CoPtF6 in P-31c | r2SCAN | max. atomic spin moment ms 2.678 Bohr magnetons
Cd2Hg3Zn2Te7 in Cm, neutral Te monovacancy (site 3 of 7), supercell size: 42 atoms, reference: pure elements | LDA (remark: doubtful: it includes the strain energy of another functional's geometry) | energy of formation 2.19 eV
Sc6IrTe2 in P31m, Sn-on-Ir substitution, site fraction 1/6 | HSE06 | DOS within ~0.4 eV of EF 0.714 states/eV per atom
YRuAl11 in C2/m, Lu-on-Y substitution, site fraction 1/4 | PBEsol | DOS within ~0.4 eV of EF 0.420 states/eV per atom
LaPdCuGa (11-20) in R3m, 6.5-Å-thick slab | r2SCAN | DOS within ~0.2 eV of EF 0.683 states/eV per atom
NdNi2Ge2 in I4/mmm | PBEsol+SOC | magnetic moment 0.70 μB per atom
ordered PbS0.5Se0.5, two-dimensional (2D) nanosheet | GLLB-SC | electron effective mass m* 0.18 m₀
K2PtH4 (100) in P4_2/mnm, 5.6-Å-thick slab | MS2 | ionisation energy 4.65 eV
CaZnSi (11-20) in P6_3/mmc, 10.4-Å-thick slab | HSE06 | calculated minimum direct band gap 0.808 eV
LaTiSb2 (101) in P4/nmm, 11.9-Å-thick slab | HSE06 | WF 4.05 eV
CaBi2S4, sheet | PBEsol | ionisation energy 6.50 eV
Sc6ZnIn in P4/mmm | r²SCAN+SOC | DOS within ~0.4 eV of EF 1.321 states/eV per atom
LaTiP2O8 in C2, Cl substituting for O (site 4 of 4), 1 in 32 | PBEsol | net μ_spin per cell 5 Bohr magnetons | max. atomic spin moment ms 0.942 Bohr magnetons
Na3LiWO5 in P-1 | r2SCAN | calculated max. energy gap near EF 3.953 eV | calculated E_gap (HOMO-LUMO) 3.953 eV
Al7P4Sb2As in P1 | LDA (remark: doubtful: it includes the strain energy of another functional's geometry) | enthalpy of mixing ΔH_mix from the R3 end members Al7P4Sb3 and Al7P4As3 4.172 meV atom⁻¹
IrSn4 in P4/nbm | r2SCAN | bulk modulus B 80 GPa